Simulation summary

formula & space group & functional & result \\
\hline
monoclinic CaCuMnTe$_3$ & P2$_1$/m, monoclinic & r2SCAN+rVV10 & worst-axis resistivity scaling figure of merit ρ$_0$ × λ 117 ×10⁻¹⁶ Ω m²; spin polarization of the current 65 % \\
orthorhombic Pt$_2$P & Cmc2$_1$, orthorhombic & r2SCAN & worst-axis resistivity scaling figure of merit ρ$_0$ × λ 40.8 ×10⁻¹⁶ Ω m² \\
VW8 & I4/mmm & r2SCAN & worst-axis resistivity scaling figure of merit ρ$_0$ × λ 10.1 ×10⁻¹⁶ Ω m² \\
orthorhombic Ba$_2$Pt$_2$Sn & Immm, orthorhombic & r2SCAN & worst-axis resistivity scaling figure of merit ρ$_0$ × λ 77.4 ×10⁻¹⁶ Ω m² \\
orthorhombic Mo$_5$Fe & Cmmm, orthorhombic & r2SCAN & worst-axis resistivity scaling figure of merit ρ$_0$ × λ 24.0 ×10⁻¹⁶ Ω m² \\
Y2Pd2Cu & C2/m & r2SCAN & worst-axis resistivity scaling figure of merit ρ$_0$ × λ 23.9 ×10⁻¹⁶ Ω m² \\
hexagonal CuAl & P-6m2, hexagonal & r2SCAN & worst-axis resistivity scaling figure of merit ρ$_0$ × λ 14.2 ×10⁻¹⁶ Ω m² \\
rhombohedral Ti$_3$VSe$_6$ & R-3, rhombohedral & r2SCAN & worst-axis resistivity scaling figure of merit ρ$_0$ × λ 158 ×10⁻¹⁶ Ω m²; spin polarization of the current -90 % \\
monoclinic LaC & C2/m, monoclinic & r2SCAN+rVV10 & worst-axis resistivity scaling figure of merit ρ$_0$ × λ 32.2 ×10⁻¹⁶ Ω m² \\
hexagonal MgNi$_6$Si$_4$ & P-6m2, hexagonal & r2SCAN & worst-axis resistivity scaling figure of merit ρ$_0$ × λ 20.5 ×10⁻¹⁶ Ω m² \\
orthorhombic ordered Hf$_{0.5}$Zr$_{0.5}$Nb & Cmm2, orthorhombic & r2SCAN & worst-axis resistivity scaling figure of merit ρ$_0$ × λ 13.1 ×10⁻¹⁶ Ω m² \\
rhombohedral YCuAu$_4$Ga$_2$ & R-3m, rhombohedral & r2SCAN & worst-axis resistivity scaling figure of merit ρ$_0$ × λ 24.9 ×10⁻¹⁶ Ω m² \\